Computed values

Task: estimate the HSE result for Pb2 S3 Se1 (space group Pm).
Answer: ΔH_f -0.30 eV atom⁻¹